- Al<sub>3</sub>GaP<sub>4</sub> in #215, I<sub>P</sub> center, an ordered alloy: r2SCAN distance from the I atom to its nearest neighbour, Al (charge +2) 2.75 Å, displacement of the I atom from the lattice site (charge +2) 0.01 Å, distance from the I atom to its nearest neighbour, Al (charge 0) 2.70 Å, displacement of the I atom from the lattice site (charge 0) 0.06 Å
- AlGa<sub>7</sub>As<sub>8</sub> in #216, I<sub>As</sub> center, an ordered alloy, on the 16e site with 1 Al + 3 Ga neighbours at a mean 2.45 Å: DD-RSH-CAM distance from the I atom to its nearest neighbour, Al (charge 0) 2.72 Å, displacement of the I atom from the lattice site (charge 0) 0.25 Å